* SiHMe3 adsorbed on dried amorphous SiO2, with strained, exposed Si and 1.4 free OH per nm², coverage 0.69 per nm², reacted: split into SiC3H9 (on O) and H (on Si), 1 Si-H bond opened: HSE06-D3//r2SCAN+rVV10 (remark: the same calculation in r2SCAN+rVV10 missed its lab check; one small patch, and a learned potential made the glass; the surface is metastable, as it has a lower form; other products may be lower) adsorption energy with surface reaction, referenced to the gas-phase molecule (exothermic negative) -3.27 eV